| Formula | Space group | Theory | Absorptive part of the interband relative permittivity at 3 eV | Absorptive part of the interband relative permittivity at 5 eV |
|---|---|---|---|---|
| CaZr2Pd9 | No. 123 | DFT-r2SCAN | 15 | 8.0 |